Calculated properties

| compound | system | method | remark | result |
|---|---|---|---|---|
| carbon adatom layer on the silicon-terminated (111) surface of TiSi$_{2}$ in the C54 structure | cell cross-section 1.36 nm^2 | rev-vdW-DF2 | not checked against measurements; lies above a mixture of thinner and denser layers in rev-vdW-DF2 | mean formation energy per adsorbate (2.2 per nm², against CH4(g) and H2(g)) 1.58 eV |
| surface-bound BH on the (111) facet of molybdenum | cell cross-section 1.2 nm^2 | r²SCAN+rVV10//rev-vdW-DF2 | - | mean formation energy per adsorbate (20.0 per nm², against BH3(g) and H2(g)) -1.86 eV; mean formation energy per adsorbate (22.5 per nm², against BH3(g) and H2(g)) -1.74 eV |
| C/Ru(10-11) adlayer system with atomic C | cell cross-section 0.93 nm^2 | r²SCAN+rVV10//rev-vdW-DF2 | lies above a mixture of thinner and denser layers in rev-vdW-DF2 | mean formation energy per adsorbate (9.7 per nm², against CH4(g) and H2(g)) 1.55 eV |
| atomic P adlayer on Si-terminated tetragonal MoSi$_{2}$(112) | cell cross-section 1.24 nm^2 | optB88-vdW//rev-vdW-DF2 | not checked against measurements; the surface itself rearranges; lies above a mixture of thinner and denser layers in rev-vdW-DF2; may be far too high, as forms that rebuild the surface were set aside | mean formation energy per adsorbate (12.1 per nm², against PH3(g) and H2(g)) -0.36 eV |
| adlayer of Cp on Ir(211) | cell cross-section 1.09 nm^2 | r²SCAN+rVV10//rev-vdW-DF2 | not checked against measurements; a forced packing, past saturation | mean formation energy per adsorbate (4.6 per nm², against CH4(g) and H2(g)) 5.39 eV; mean formation energy per adsorbate (5.5 per nm², against CH4(g) and H2(g)) 6.13 eV |